non-crystalline InGaZnO4, In atom (bonded to 6 O; to 5 O without the defect; 2.53 Å from the defect) at interstitial H (charge +1; as a hydroxyl; nearest metals Zn at 2.3 Å, In at 2.5 Å, Zn at 2.6 Å, Ga at 2.6 Å and Zn at 2.8 Å) by LAK on r2SCAN geometries (remark: such values missed their lab check, which had only other elements; a learned potential made the glass) → ¹¹⁵In NQCC (C_Q) -219 MHz
amorphous oxide with a metal composition of In:Ga:Zn = 3:1:1, In atom (neighbours O at 2.14, 2.18, 2.24, 2.27 and 2.36 Å; H at 1.80 Å; nearest metal Ga at 3.04 Å; 1.8 Å from the defect) at an O vacancy holding one H (charge -1; as H on metal; the missing O was bonded to 3 In; nearest metals In at 1.8 Å, In at 1.9 Å, In at 2.1 Å, Ga at 3.5 Å and In at 3.7 Å) by r²SCAN (remark: such values missed their lab check, which had only other elements; a learned potential made the glass; it may ionize in a larger cell; metals trap two of the electrons, and in HSE06 such forms are almost never as stable as charge +1) → ¹¹⁵In NQCC (C_Q) -287 MHz, η (EFG) 0.87
amorphous oxide with a metal composition of In:Ga:Zn = 2:1:1, In atom (bonded to 5 O; 3.17 Å from the defect) at interstitial H (charge +1; as a hydroxyl; nearest metals Ga at 2.3 Å, Zn at 2.5 Å, In at 2.7 Å, Ga at 2.7 Å and Zn at 2.8 Å) by r²SCAN (remark: such values missed their lab check, which had only other elements; a learned potential made the glass) → ¹¹⁵In NQCC (C_Q) 155 MHz, η (EFG) 0.63
amorphous oxide with a metal composition of In:Ga:Zn = 2:1:2, In atom (bonded to 5 O and 1 H; to 6 O without the defect; 2.15 Å from the defect) at an O vacancy holding two H (charge +2; as one H on metal and a hydroxyl; the missing O was bonded to 2 In, 1 Ga and 1 Zn; nearest metals Zn at 1.9 Å, In at 2.2 Å, Ga at 2.4 Å, In at 2.6 Å and Zn at 3.2 Å) by LAK on r2SCAN geometries (remark: such values missed their lab check, which had only other elements; a learned potential made the glass) → ¹¹⁵In NQCC (C_Q) 215 MHz
amorphous oxide with a metal composition of In:Ga:Zn = 2:2:1, In atom (bonded to 6 O at 2.12 to 2.34 Å) (the higher in coupling of 2 such), undefected host, quenched structure no. 7 by HSE06 on r2SCAN geometries (remark: such values missed their lab check, which had only other elements; a learned potential made the glass) → ¹¹⁵In NQCC (C_Q) 172 MHz
amorphous In-Ga mixed oxide with a molar In-to-Ga ratio of 3:1, In atom (bonded to 6 O at 2.10 to 2.30 Å), undefected host, quenched structure no. 2 by r2SCAN with semicore states (remark: such values missed their lab check, which had only other elements; a learned potential made the glass) → ¹¹⁵In NQCC (C_Q) -182 MHz
amorphous In-Zn oxide (In:Zn = 5:1), In atom (bonded to 6 O; to 5 O without the defect; 2.59 Å from the defect) at interstitial H (charge -1; as a hydroxyl; nearest metals In at 2.5 Å, In at 2.6 Å, In at 2.6 Å, In at 2.7 Å and In at 3.0 Å) by r²SCAN (remark: such values missed their lab check, which had only other elements; a learned potential made the glass; it may ionize in a larger cell; metals trap two of the electrons, and in HSE06 such forms are almost never as stable as charge +1; includes a lasting rearrangement of the glass) → ¹¹⁵In NQCC (C_Q) -233 MHz, η (EFG) 0.49
amorphous oxide with a metal composition of In:Ga:Zn = 4:1:1, In atom (bonded to 5 O at 2.04 to 2.29 Å), undefected host, quenched structure no. 4 by LAK on r2SCAN geometries (remark: such values missed their lab check, which had only other elements; a learned potential made the glass; the sign means little, as η is near 1) → ¹¹⁵In NQCC (C_Q) 144 MHz
amorphous In-Ga-Zn oxide (In:Ga:Zn = 10:1:1), In atom (bonded to 5 O; to 6 O without the defect; 2.53 Å from the defect) at interstitial H (charge -1; as a hydroxyl; nearest metals In at 2.5 Å, In at 2.8 Å, In at 2.8 Å, Ga at 2.8 Å and Zn at 2.9 Å) by HSE06 on r2SCAN geometries (remark: such values missed their lab check, which had only other elements; a learned potential made the glass; it may ionize in a larger cell; metals trap two of the electrons, and in HSE06 such forms are almost never as stable as charge +1; includes a lasting rearrangement of the glass; the sign means little, as η is near 1) → ¹¹⁵In NQCC (C_Q) -292 MHz
amorphous oxide with a metal composition of In:Ga:Zn = 3:1:2, In atom (with a share of the trapped electrons; neighbours O at 2.13, 2.16, 2.23 and 2.34 Å; nearest metal Ga at 2.55 Å; 1.88 Å from the defect) at an O vacancy (charge 0; the missing O was bonded to 1 In, 1 Ga and 2 Zn; nearest metals Ga at 1.7 Å, In at 1.9 Å, Zn at 2.4 Å, Zn at 2.9 Å and Zn at 2.9 Å) by r²SCAN (remark: such values missed their lab check, which had only other elements; a learned potential made the glass; includes a lasting rearrangement of the glass; the sign means little, as η is near 1) → ¹¹⁵In NQCC (C_Q) 357 MHz, η (EFG) 0.89
non-crystalline In2O3, In atom (bonded to 6 O; 2.94 Å from the defect) at interstitial H (charge +1; as a hydroxyl; nearest metals In at 2.9 Å, In at 2.9 Å, In at 2.9 Å, In at 3.1 Å and In at 3.1 Å) by HSE06 on r2SCAN geometries (remark: such values missed their lab check, which had only other elements; a learned potential made the glass) → ¹¹⁵In NQCC (C_Q) -258 MHz
amorphous oxide with a metal composition of In:Ga:Zn = 4:2:3, In atom (neighbours O at 2.06, 2.12, 2.14, 2.14 and 2.17 Å; nearest metal Ga at 2.87 Å; 2.61 Å from the defect) at interstitial H (charge +1; as a hydroxyl; nearest metals Zn at 2.5 Å, In at 2.6 Å, In at 2.9 Å, In at 3.1 Å and Ga at 3.2 Å) by LAK on r2SCAN geometries (remark: such values missed their lab check, which had only other elements; a learned potential made the glass) → ¹¹⁵In NQCC (C_Q) 270 MHz, η (EFG) 0.54
amorphous oxide with a metal composition of In:Ga:Zn = 1:3:6, In atom (with a share of the trapped electrons; neighbours O at 2.16, 2.18, 2.24 and 2.43 Å; nearest metal Zn at 2.60 Å; 5.08 Å from the defect) at interstitial H (charge -1; as a hydroxyl; nearest metals Zn at 2.4 Å, Ga at 2.4 Å, Zn at 2.6 Å, Ga at 2.9 Å and Zn at 3.2 Å) by LAK on r2SCAN geometries (remark: such values missed their lab check, which had only other elements; a learned potential made the glass; it may ionize in a larger cell; metals trap two of the electrons, and in HSE06 such forms are almost never as stable as charge +1) → ¹¹⁵In NQCC (C_Q) -407 MHz, η (EFG) 0.07
amorphous In-Ga-Zn oxide (In:Ga:Zn = 1:1:2), In atom (bonded to 6 O at 2.10 to 2.30 Å), defect-free, quenched sample 1 by r²SCAN (remark: such values missed their lab check, which had only other elements; a learned potential made the glass) → ¹¹⁵In NQCC (C_Q) 173 MHz, η (EFG) 0.16
amorphous In-Zn mixed oxide with a molar In-to-Zn ratio of 1:1, In atom (bonded to 5 O; 3.42 Å from the defect) at interstitial H (charge +1; as a hydroxyl; nearest metals In at 2.6 Å, In at 2.6 Å, In at 2.7 Å, In at 2.8 Å and In at 2.8 Å) by HSE06 on r2SCAN geometries (remark: such values missed their lab check, which had only other elements; a learned potential made the glass; includes a lasting rearrangement of the glass) → ¹¹⁵In NQCC (C_Q) -218 MHz
amorphous In-Zn mixed oxide with a molar In-to-Zn ratio of 1:2, In atom (bonded to 5 O; 3.11 Å from the defect) at an O vacancy (charge 0; the missing O was bonded to 3 In and 1 Zn; nearest metals In at 1.2 Å, Zn at 2.1 Å, In at 2.3 Å, In at 3.1 Å and In at 3.2 Å) by r²SCAN (remark: such values missed their lab check, which had only other elements; a learned potential made the glass; the structure isn't a minimum in HSE06) → ¹¹⁵In NQCC (C_Q) 186 MHz, η (EFG) 0.56